Calculated properties

| Crystal | Symmetry | Case | Functional | Remark | Volume [Å³ per atom] |
|---|---|---|---|---|---|
| trigonal Co₂Pt | P-3m1 | - | MEAM (force field) | - | 12.8 |
| monoclinic CdZn₅STe₃Se₂ | Pm | - | DFT (r2SCAN) | - | 25.9 |
| tetragonal UCo₅Si₃ | P4/mmm | +0.75% biaxial strain parallel to (001) | DFT-PBEsol | - | 12.4 |
| monoclinic Cs₂KInH₄ | Cm | - | SevenNet-0 (machine-learned potential) | - | 28.1 |
| tetragonal LaPtSn₂Si | I4mm | - | DFT (r2SCAN) | - | 23.0 |
| Fe5Co2Ni | P42/mmc | - | MEAM (force field) | - | 11.6 |
| monoclinic Ti₂I₅Br | Cm | - | r2SCAN+rVV10 | - | 35.1 |
| YbPdAs | P-62m | at 6 GPa | DFT (r2SCAN) | doubtful: the pseudopotential, basis or grid may have caused an error | 17.8 |